HSE06 gives CdHg2Zn2Te5 (I-4m2) a lowest optical-branch frequency at the BZ center (negative for an imaginary mode) of 23.80 cm^-1.
HSE06 gives Au₂AgAl (C2/m) (in the Au₂AgZn lattice) a lowest optical-branch frequency at the BZ center (negative for an imaginary mode) of 76.63 cm^-1.
r2SCAN predicts that ZnCdSn2P2As2 (C2) has a lowest optical-branch frequency at the BZ center (negative for an imaginary mode) of 61.97 cm^-1.
PET-OMat-S (machine-learned potential) gives RuRhPbO₆ (P312) (at p = 8 GPa) a lowest optical-branch frequency at the BZ center (negative for an imaginary mode) of 58.32 cm^-1.
r2SCAN predicts that reidite (ZrSiO₄) (I4₁/a) (biaxially strained by +1.6% in the (001) plane) has a lowest optical-branch frequency at the BZ center (negative for an imaginary mode) of 197.1 cm^-1.
HSE06 predicts that MgTiCuZn (F4̄3m) (at p = 15 GPa) has a lowest optical-branch frequency at the BZ center (negative for an imaginary mode) of 160.9 cm^-1.
PET-OMat-S (machine-learned potential) predicts that Y2AlSi2 (Immm) has a lowest optical-branch frequency at the BZ center (negative for an imaginary mode) of 125.6 cm^-1.
r2SCAN predicts that Ag2CdGeS3Se (Cm) has a lowest optical-branch frequency at the BZ center (negative for an imaginary mode) of 32.03 cm^-1.
r2SCAN predicts that ordered MnIn₀.₅Ga₀.₅ (P4/mmm) (remark: doubtful) has a lowest optical-branch frequency at the BZ center (negative for an imaginary mode) of 89.14 cm^-1.
r2SCAN gives K₂LiScI₂Br₄ (I4/m) (+1.5% biaxial (110) strain at constant perpendicular cell length) a lowest optical-branch frequency at the BZ center (negative for an imaginary mode) of 10.76 cm^-1, an orientationally averaged electronic relative permittivity ε_r,∞ of 3.394 and a static refractive index n(0) averaged over directions of 1.842.
rVV10 gives C₃S₂ (Cmce) (at p = 1 GPa) a lowest optical-branch frequency at the BZ center (negative for an imaginary mode) of 33.72 cm^-1.
HSE06 gives IrNi₂Ge₄ (R3̄m) a lowest optical-branch frequency at the BZ center (negative for an imaginary mode) of 71.06 cm^-1.
r2SCAN predicts that ZnCdGa4O8 (C2/m) (+3.6% shear strain between [001] and [010]) has a lowest optical-branch frequency at the BZ center (negative for an imaginary mode) of 75.70 cm^-1, an orientationally averaged electronic relative permittivity ε_r,∞ of 4.162 and a static refractive index n(0) averaged over directions of 2.040.
EAM (force field) predicts that NiAu (P4/nmm) (remark: doubtful: it relaxed to a cell whose proportions differ from the given one's by over 8%) has a lowest optical-branch frequency at the BZ center (negative for an imaginary mode) of 76.28 cm^-1.
r²SCAN+D3(BJ) predicts that InSiTe₃ (P3̄1m) (biaxially strained by +0.8% in the (0001) plane) has a lowest optical-branch frequency at the BZ center (negative for an imaginary mode) of 37.25 cm^-1.
PET-MAD-S 1.6+D3(BJ) (machine-learned potential) predicts that MgHgZn₂S₄ (R3m) (+2.4% biaxial (0001) strain at constant perpendicular cell length) has a lowest optical-branch frequency at the BZ center (negative for an imaginary mode) of 30.44 cm^-1.
LDA gives Ge₆S₅Se (C2/m) a lowest optical-branch frequency at the BZ center (negative for an imaginary mode) of -109.3 cm^-1.
rev-vdW-DF2 predicts that Sr₂RuGa (R3m) has a lowest optical-branch frequency at the BZ center (negative for an imaginary mode) of 73.40 cm^-1.
r2SCAN predicts that CdO (P3m1) has a lowest optical-branch frequency at the BZ center (negative for an imaginary mode) of 30.83 cm^-1.
PBEsol predicts that TiGe₃C₄ (R3m) has a lowest optical-branch frequency at the BZ center (negative for an imaginary mode) of 97.93 cm^-1, an orientationally averaged electronic relative permittivity ε_r,∞ of 10.74 and a static refractive index n(0) averaged over directions of 3.277.
r2SCAN gives ZrPd₂Zn₃ (P4mm) a lowest optical-branch frequency at the BZ center (negative for an imaginary mode) of 81.33 cm^-1.
r2SCAN gives Al₄PAsSb₂ (R3m) a lowest optical-branch frequency at the BZ center (negative for an imaginary mode) of 47.50 cm^-1.
PBEsol predicts that Sn₂PbSi₅ (P4̄2m) (under uniaxial strain of -2.25% in the [001] direction, other dimensions fixed) has a lowest optical-branch frequency at the BZ center (negative for an imaginary mode) of 47.15 cm^-1.
PET-MAD-S 1.6 (machine-learned potential) gives HfZrTa2Ge2 (I4mm) a lowest optical-branch frequency at the BZ center (negative for an imaginary mode) of 90.64 cm^-1.
r2SCAN gives MgLuZn (P6̄2m) a lowest optical-branch frequency at the BZ center (negative for an imaginary mode) of 73.82 cm^-1.
r2SCAN gives BaScSiF (P4/nmm) (-1.5% biaxial strain in the (100) plane) a lowest optical-branch frequency at the BZ center (negative for an imaginary mode) of 65.30 cm^-1.
r2SCAN predicts that In₃Al₂GaSb₆ (P31m) (biaxially strained by +0.75% in the (0001) plane) has a lowest optical-branch frequency at the BZ center (negative for an imaginary mode) of 38.72 cm^-1.
EAM (force field) predicts that Zr₅Co (P4/mmm) (shear strain of +3% between the [100] and [001] directions) has a lowest optical-branch frequency at the BZ center (negative for an imaginary mode) of 74.46 cm^-1.
PBEsol predicts that In₂Al₅As₄P₃ (R3m) (+1% biaxial (0001) strain at constant perpendicular cell length) has a lowest optical-branch frequency at the BZ center (negative for an imaginary mode) of 33.50 cm^-1.
PET-OMAD-S (machine-learned potential) predicts that PbGe₅ (P4̄m2) (remark: metallic, and in good metals electrons carry most of the heat; the lattice part leaves out scattering by electrons, so may be too high) has a lowest optical-branch frequency at the BZ center (negative for an imaginary mode) of 25.26 cm^-1, an average lattice thermal conductivity at 300 K of 6.073 W/m·K, a lattice thermal conductivity perpendicular to the c axis at 300 K of 7.542 W/m·K, a κ_L,c(300 K) of 3.136 W/m·K and a mean κ_lat of the monoisotopic crystal at T = 300 K of 6.305 W/m·K.
r2SCAN predicts that Ca₂Sn₃O₈ (C2/m) (-2% axial strain in the [010] direction) has a lowest optical-branch frequency at the BZ center (negative for an imaginary mode) of 120.2 cm^-1, an orientationally averaged electronic relative permittivity ε_r,∞ of 3.430 and a static refractive index n(0) averaged over directions of 1.852.
MACE-MPA-0 (machine-learned potential) gives Fe₂Pd₄CuPt (Cmmm) a lowest optical-branch frequency at the BZ center (negative for an imaginary mode) of 46.02 cm^-1.